When tetragonal LuSbO4 in I41/a is calculated with PBEsol+U, the me* is 0.32 m₀.

When tetragonal strontium plumbate in I4/mcm is calculated with r²SCAN, the me* is 0.24 m₀.

We ran LDA on KTiF5 in Immm (remark: doubtful) and found that its me* is 3.28 m₀.

We ran HSE06+D3(BJ) on trigonal Pt2Sn3S8Se2 in P3m1 and found that its me* is 0.46 m₀.

We ran r²SCAN on orthorhombic ZrInF5 in Imm2 (remark: doubtful) and found that its me* is 3.01 m₀.

When Na8SF6 in R-3 is calculated with AK13, the me* is 0.65 m₀.

When tetragonal MgBeSi2P4 in I-4 is calculated with mBJ, the me* is 0.40 m₀.

We ran TASK on Pb2SnZnSe4 in Pm and found that its me* is 0.54 m₀.

When CdZn4O5 in R3m is calculated with r2SCAN+D4, the me* is 0.14 m₀.

When rhombohedral TiAl2CaO6 in R3 is calculated with r²SCAN (remark: doubtful), the me* is 5.21 m₀.

We ran r²SCAN on monoclinic Pb2HgI2Cl2 in Cm and found that its me* is 0.32 m₀.

We ran LDA on Sn2Si3Ge3 in Cm (remark: doubtful: the gap is so narrow that the bands may be inverted) and found that its me* is 0.27 m₀.

We ran GGA-PBEsol on monoclinic ordered Cd0.2Mg0.4Zn0.4S0.4Te0.6 in Cm and found that its me* is 0.14 m₀.

We ran r²SCAN on rhombohedral Al2Ca3S6 in R3 and found that its me* is 0.44 m₀.

We ran GGA-PBEsol on BeCd3SeTe3 in R3m and found that its me* is 0.09 m₀.

When rhombohedral ordered Hg0.25Zn0.75S0.75Se0.25 in R3m is calculated with mBJ, the me* is 0.22 m₀.

When orthorhombic ordered K1.5Rb0.5PdH2 in Amm2 is calculated with r²SCAN, the me* is 0.34 m₀.

We ran r²SCAN on monoclinic Li3H3ICl2Br3 in Cm and found that its me* is 0.48 m₀.

We ran r²SCAN on Ge2BO3Br in P321 (remark: doubtful) and found that its me* is 1.16 m₀.

We ran LDA+U on monoclinic ZnTeO4 in P2/c and found that its me* is 0.23 m₀.

When orthorhombic ordered AcLuTe0.5S2.5 in Amm2 is calculated with r²SCAN, the me* is 0.46 m₀.

We ran LDA on monoclinic Pb2VI6 in C2/m and found that its me* is 1.19 m₀.

We ran MS0 on trigonal AlInScN3 in P-3m1 and found that its me* is 0.46 m₀.

When tetragonal TiAg2CdS4 in I-4 is calculated with r²SCAN, the me* is 0.79 m₀.

We ran vdW-DF3-opt2 on SrMg2F6 in P-31m and found that its me* is 0.53 m₀.

We ran PBEsol+D3(BJ) on orthorhombic Mg3Te2Se in Immm (remark: doubtful) and found that its me* is 0.24 m₀.

We ran r²SCAN on InGaAl2Sb2As2 in Cm (remark: doubtful) and found that its me* is 0.16 m₀.

When trigonal ordered Cd0.75Zn0.25S0.25Te0.75 in P3m1 is calculated with HISS+SOC, the me* is 0.15 m₀.

When tetragonal Sc2Sr2O5 in P4/mmm is calculated with r2SCAN+D3(BJ), the me* is 0.75 m₀.

When YSc3In2N6 in P2/m is calculated with r²SCAN, the me* is 0.32 m₀.

When SnGeS3 in R-3 is calculated with TASK (remark: doubtful), the me* is 0.83 m₀.

When tetragonal Sb3O4I in P4/mmm is calculated with optB88-vdW, the me* is 0.20 m₀.